Simulation summary

Within transition-state theory on RPBE with r2SCAN+rVV10's prefactor, Ni/Ir(100), single adatom at a close-packed step (remark: the same calculation in r2SCAN+rVV10 missed its lab check on barriers; functionals disagree on its spin) is found to have a terrace hopping rate per path at 25 °C of 0.29 s⁻¹, a terrace hopping rate per path at 100 °C of 130 s⁻¹, a terrace hopping rate per path at 250 °C of 130000 s⁻¹ and a terrace hopping rate per path at 400 °C of 5.9e+06 s⁻¹.